First-principles data

formula  space group  case  method  remark  rigid decohesion energy (sum over both surfaces, no relaxation) [J/m^2]  maximum traction under rigid separation (estimated at the r2SCAN peak-traction opening) [GPa]
Re  P63/mmc  cleavage on the (0001) plane, cut between atomic planes 2.23 Å apart  RPBE on rescaled r²SCAN geometries  not checked against measurements; in r2SCAN the structure is unstable, or nearly so, even before it's strained  5.41  40.4